{"formula": "cubic GaSb", "sg": "F-43m, no. 216", "case": "antimony recoil atom, primary knock-on atom with 4 bonds to Ga, initial kinetic energy 13.1 eV, directed along [0.75 0.4 1], 54° from head-on with a bonded neighbor, aimed 1.4 Å wide of the Sb atom 4.1 Å ahead, one 144-atom simulation at 0 K", "xc": "PBEsol on r2SCAN geometries", "remark": "not checked against measurements", "stored defect energy after relaxation [eV]": 1.22}
{"formula": "BN", "sg": "F-43m", "case": "recoiling B atom, bonded to 4 N, 184-atom cell at 0 K, kicked along [1 1 0.17], 28° from pointing at a bonded neighbour, on a line that passes 0.3 Å from the B atom 2.5 Å ahead, one trajectory after a recoil of 51.4 eV", "xc": "DFT (r2SCAN)", "remark": "not checked against measurements", "stored defect energy after relaxation [eV]": 14.17}
{"formula": "HfO2", "case": "recoiling O atom, monoclinic baddeleyite structure, axes a < b < c, β = 99°, bonded to 3 Hf, 192-atom cell at 0 K, kicked about 3° off [010], 40° from pointing at a bonded neighbour, on a line that passes 1.2 Å from the O atom 2.5 Å ahead", "xc": "r2SCAN molecular dynamics", "remark": "not checked against measurements", "stored energy E_stored of the relaxed displacement damage from a primary knock-on atom of 22.6 eV [eV]": 4.97, "stored energy E_stored of the relaxed displacement damage from a primary knock-on atom of 24.8 eV [eV]": 5.17}
{"formula": "GaN", "sg": "P63mc", "case": "recoiling Ga atom, wurtzite structure, bonded to 4 N, 192-atom cell at 0 K, kicked about 3° off the line of one of its bonds, towards that neighbour, 3° from pointing at a bonded neighbour, 108° from the c axis, on a line that passes 0.1 Å from the N atom 1.9 Å ahead, one trajectory after a recoil of 27.1 eV", "xc": "RPBE on r2SCAN geometries", "remark": "not checked against measurements", "stored defect energy after relaxation [eV]": 13.81}
{"formula": "Si2N2O", "case": "nitrogen recoil atom, sinoite structure, axes c < b < a, PKA bonded to 3 Si, 200-atom supercell, 0 K, recoil about 3° off [100] and 59° from the nearest bond direction, impact parameter 1.1 Å to the O atom 2.5 Å ahead, single trajectory at 18.8 eV PKA energy", "xc": "HSE06 on r2SCAN geometries", "remark": "not checked against measurements", "stored defect energy after relaxation [eV]": 10.49}
{"formula": "hexagonal SiC", "sg": "P6_3mc, no. 186", "case": "carbon recoil atom, 4H polytype, PKA on one of the inequivalent sites, coordinated by 4 Si, 192-atom supercell at 0 K, recoil direction about 3° from [10-10] and 59° from the direction to a bonded neighbor, impact parameter 0.7 Å with the Si atom 3.5 Å ahead", "xc": "r2SCAN molecular dynamics", "remark": "not checked against measurements; run without spin, though a magnetic state lies lower", "stored energy E_stored of the relaxed displacement damage from a primary knock-on atom of 32.6 eV [eV]": 11.71}
{"formula": "Si3N4", "case": "recoiling N atom, β-Si3N4 structure, on a threefold axis, bonded to 3 Si, 182-atom cell at 0 K, kicked about 3° off [10-10], 6° from pointing at a bonded neighbour, on a line that passes 0.2 Å from the Si atom 1.7 Å ahead", "xc": "r2SCAN molecular dynamics", "remark": "not checked against measurements", "stored energy E_stored of the relaxed displacement damage from a primary knock-on atom of 46.9 eV [eV]": 8.60, "stored energy E_stored of the relaxed displacement damage from a primary knock-on atom of 51.4 eV [eV]": 8.60}
{"formula": "cubic AlAs", "sg": "F-43m, no. 216", "case": "aluminum recoil atom, primary knock-on atom with 4 bonds to As, initial kinetic energy 17.2 eV, directed along [1 1 0.17], 28° from head-on with a bonded neighbor, aimed 0.5 Å wide of the Al atom 4.0 Å ahead, one 144-atom simulation at 0 K", "xc": "RPBE on r2SCAN geometries", "remark": "not checked against measurements", "stored defect energy after relaxation [eV]": 4.70}
{"formula": "Sb2Te3", "case": "tellurium recoil atom, tetradymite structure, 6-fold coordinated by Sb, 140-atom supercell at 0 K, r2SCAN+rVV10 lattice constants, recoil ~3° from [10-10] and 36° from a bond direction, impact parameter 1.9 Å with the Sb atom 2.6 Å ahead, single trajectory at 10.9 eV recoil energy", "xc": "RPBE on r2SCAN geometries", "remark": "not checked against measurements", "stored defect energy after relaxation [eV]": 1.14}